Simulation summary

AlBInP3(100) slab (space group #31), slab thickness = 11.1 Å
functional: HSE06
mean distance to the nearest neighbour: 2.183 Å
distance between the film's outermost nuclei: 10.18 Å
shortest distance between two atoms: 1.921 Å

BiHf2SbTi2(100) slab (space group #107), slab thickness = 7.9 Å
functional: r2SCAN
mean distance to the nearest neighbour: 2.860 Å
distance between the film's outermost nuclei: 7.015 Å
shortest distance between two atoms: 2.676 Å

Hf4N5Ti(110) slab (space group #87), slab thickness = 10.0 Å
functional: r2SCAN
mean distance to the nearest neighbour: 2.145 Å
distance between the film's outermost nuclei: 8.935 Å
shortest distance between two atoms: 2.080 Å

GeLaTa(100) slab (space group #129), slab thickness = 6.1 Å
functional: r2SCAN
mean distance to the nearest neighbour: 2.844 Å
distance between the film's outermost nuclei: 4.526 Å
shortest distance between two atoms: 2.704 Å

Mo4TaTi(100) slab (space group #65), slab thickness = 4.4 Å
functional: r2SCAN
mean distance to the nearest neighbour: 2.562 Å
distance between the film's outermost nuclei: 2.148 Å
shortest distance between two atoms: 2.507 Å

SmZn2Al2 (space group I4/mmm), (100) surface, 4.1 Å film
functional: PBEsol
remark: not the ground state
mean distance to the nearest neighbour: 2.615 Å
distance between the film's outermost nuclei: 2.311 Å
shortest distance between two atoms: 2.453 Å

AuIn2La3Mg3(10-10) slab (space group #189), slab thickness = 13.3 Å
functional: r2SCAN
mean distance to the nearest neighbour: 3.039 Å
distance between the film's outermost nuclei: 12.01 Å
shortest distance between two atoms: 2.933 Å

KO2Y(11-20) slab (space group #194), slab thickness = 8.6 Å
functional: HSE06
mean distance to the nearest neighbour: 2.295 Å
distance between the film's outermost nuclei: 8.256 Å
shortest distance between two atoms: 2.126 Å

GeHfO8Ti2(001) slab (space group #71), slab thickness = 9.8 Å
functional: HSE06
mean distance to the nearest neighbour: 1.872 Å
distance between the film's outermost nuclei: 9.027 Å
shortest distance between two atoms: 1.815 Å

YCu2As2 (space group P-3m1), (11-20) surface, 6.0 Å film
functional: r2SCAN
mean distance to the nearest neighbour: 2.477 Å
distance between the film's outermost nuclei: 4.296 Å
shortest distance between two atoms: 2.356 Å

La4SrTe5(100) slab (space group #139), slab thickness = 4.5 Å
functional: r2SCAN
mean distance to the nearest neighbour: 3.118 Å
distance between the film's outermost nuclei: 3.136 Å
shortest distance between two atoms: 3.108 Å

alpha-Rb2Te (space group Pnma), (001) surface, 10.9 Å film
functional: HSE06
mean distance to the nearest neighbour: 3.537 Å
distance between the film's outermost nuclei: 8.964 Å
shortest distance between two atoms: 3.484 Å

BaMo3Te3, (0001)-oriented film, around 11 angstroms thick, outermost barium swapped out for strontium
functional: PBEsol
mean distance to the nearest neighbour: 2.784 Å
height between the outermost atoms: 9.379 Å
distance from a replaced site to the nearest atom of the rest of the film: 3.353 Å

PdSe, (11-20)-oriented film, around 11 angstroms thick, outermost selenium swapped out for sulfur
functional: PBEsol
mean distance to the nearest neighbour: 2.446 Å
height between the outermost atoms: 8.791 Å
distance from a replaced site to the nearest atom of the rest of the film: 2.393 Å

Ag4Zn5(100) slab (space group #139), slab thickness = 12.4 Å
functional: r2SCAN
mean distance to the nearest neighbour: 2.664 Å
distance between the film's outermost nuclei: 11.01 Å
shortest distance between two atoms: 2.597 Å

F6LiRbSn(11-20) slab (space group #149), slab thickness = 10.8 Å
functional: r2SCAN
mean distance to the nearest neighbour: 1.993 Å
distance between the film's outermost nuclei: 10.40 Å
shortest distance between two atoms: 1.676 Å